[PBEsol] InZr2 in C2/m, (100) slab, d_slab = 11.5 Å: E_surf = 1.51 J/m^2
[r2SCAN] ordered Hf0.2Zr0.8Zn in P4/mmm, Ta-on-Hf substitution, sublattice concentration 1/4: a-axis length = 3.308 Å, unit cell dimension c = 16.54 Å, ⟨dNN⟩ (dopant site, 8-fold coordination) = 2.798 Å, ΔV/V (per-atom volumes) = -0.608 %
[BEEF-vdW] BaY3Ru in Pmma, (001) surface, 19.9 Å film: workfunction = 2.89 eV
[r2SCAN] Sc2S3 in C2/c, (010) slab, d_slab = 16.3 Å: E_surf = 0.52 J/m^2
[r2SCAN] Ti4CP2N in P-3m1, (11-20) surface, 7.8 Å film: N(E) within ~0.2 eV of EF = 0.438 states/eV per atom
[AM05] Mg2Pb5S5Se2 in Cm, neutral Se-on-Pb antisite (site 5 of 5), 42-atom cell, from the pure elements (remark: doubtful: it includes the strain energy of another functional's geometry): defect formation enthalpy ΔHf = 2.49 eV
[HSE06] Al2In3P4As in C2, (100) slab, d_slab = 4.5 Å (remark: doubtful: it includes the strain energy of another functional's geometry): E_surf = 1.05 J/m^2
[CAM-B3LYP] ZnCd3SeTe3 in Pmm2, Ga-on-Cd substitution (next to 1 Se and 3 Te), sublattice concentration 1/12 (remark: doubtful): M_tot per cell = 1 μB